Simulation summary

Task: estimate the MS0 result for the neutral Cr vacancy (VCr) in Ta4Cr3 (space group P6/mmm) (28-atom host supercell, Cr-rich regime) (remark: doubtful: it includes the strain energy of another functional's geometry).
Answer: ΔE_f 3.48 eV

Q: What does r2SCAN meta-GGA give for the neutral Si vacancy (VSi) in CaPdAlSi2 (space group I-4m2) (45-site supercell, all Δμ = 0 relative to the elemental phases)?
A: The ΔE_f is 1.26 eV.

Task: estimate the DFT-LDA result for a neutral Pd-on-Ge antisite (next to 3 Nb and 6 Pd) in NbPdGe (space group P-62m) (27-atom cell, from the pure elements) (remark: doubtful: it includes the strain energy of another functional's geometry).
Answer: ΔE_f 1.06 eV

Task: estimate the optB86b-vdW result for the neutral As vacancy (VAs) in Ca2AlGeAs (space group P-1) (30-site supercell, all Δμ = 0 relative to the elemental phases) (remark: doubtful: it includes the strain energy of another functional's geometry).
Answer: ΔE_f 2.94 eV

Q: What does DFT (PBEsol) give for the neutral Ti vacancy (VTi) (site 1 of 2) in Ti3ZnO (space group Cmcm) (30-site supercell, all Δμ = 0 relative to the elemental phases)?
A: The ΔE_f is 2.44 eV.

Q: What does DFT-LDA give for a neutral Ca vacancy (site 2 of 2) in Ca3Pt4Ga4 (space group I-42m) (33-atom cell, from the pure elements) (remark: doubtful: it includes the strain energy of another functional's geometry)?
A: The ΔE_f is 2.79 eV.

Q: What does DFT (PBEsol) give for the neutral Ga vacancy (VGa) (site 6 of 7) in Ga7P2As2Sb3 (space group Cm) (42-site supercell, all Δμ = 0 relative to the elemental phases) (remark: doubtful)?
A: The ΔE_f is 1.65 eV.

Q: What does r2SCAN+SOC give for the neutral Zr vacancy (VZr) in Hf2Zr2Al3 (space group Cmmm) (28-site supercell, all Δμ = 0 relative to the elemental phases) (remark: doubtful: it includes the strain energy of another functional's geometry)?
A: The ΔE_f is 4.12 eV.